First-principles data

Within RPBE on r²SCAN geometries, Bi_Ti in a-TiSi (sample mean, one value per site) (remark: not checked against measurements; a learned potential made the glass; some hops differ from the host atom's; sites were chosen for an easy hop of the host's atom) is found to have an impurity–vacancy binding energy with a neighboring V_Ti (positive values mean attraction) of 0.22 eV.
B_Ti in a-Ti<sub>42</sub>Si<sub>8</sub>N<sub>50</sub> (sample mean, one value per site) was studied in r2SCAN meta-GGA (remark: not checked against measurements; a learned potential made the glass; some hops differ from the host atom's; only 2 sites gave a value; sites were chosen for an easy hop of the host's atom), where its impurity–vacancy binding energy with a neighboring V_Ti (positive values mean attraction) equals 0.21 eV and its vacancy-mechanism activation energy referenced to Ti self-diffusion, ΔE<sub>m</sub> − E<sub>b</sub> with E<sub>b</sub> positive for attraction equals -0.67 eV.
Within PBEsol on r²SCAN geometries, Pt on Ti's site in amorphous Ti38B25N37 (mean over sites) (remark: not checked against measurements; a learned potential made the glass; some hops differ from the host atom's; sites were chosen for an easy hop of the host's atom) is found to have an impurity–vacancy binding energy with a neighboring V_Ti (positive values mean attraction) of -0.19 eV and a vacancy-mechanism activation energy referenced to Ti self-diffusion, ΔE<sub>m</sub> − E<sub>b</sub> with E<sub>b</sub> positive for attraction of 0.16 eV.
Within PBEsol on r²SCAN geometries, W_Ti in a-TiSi (sample mean, one value per site) (remark: not checked against measurements; a learned potential made the glass; only 2 sites gave a value; sites were chosen for an easy hop of the host's atom) is found to have an impurity–vacancy binding energy with a neighboring V_Ti (positive values mean attraction) of -0.08 eV and a vacancy-mechanism activation energy referenced to Ti self-diffusion, ΔE<sub>m</sub> − E<sub>b</sub> with E<sub>b</sub> positive for attraction of 0.50 eV.
Nb on Ti's site in amorphous Ru50Ti50 (mean over sites) was studied in RPBE on r²SCAN geometries (remark: not checked against measurements; a learned potential made the glass; only 1 site gave a value; sites were chosen for an easy hop of the host's atom), where its impurity–vacancy binding energy with a neighboring V_Ti (positive values mean attraction) equals -0.03 eV and its migration barrier into a neighboring Ti vacancy equals 1.05 eV.
Within r2SCAN meta-GGA, Pt on Ti's site in amorphous TiSi (mean over sites) (remark: not checked against measurements; a learned potential made the glass; some hops differ from the host atom's; sites were chosen for an easy hop of the host's atom) is found to have an impurity–vacancy binding energy with a neighboring V_Ti (positive values mean attraction) of 0.09 eV and a vacancy-mechanism activation energy referenced to Ti self-diffusion, ΔE<sub>m</sub> − E<sub>b</sub> with E<sub>b</sub> positive for attraction of -0.36 eV.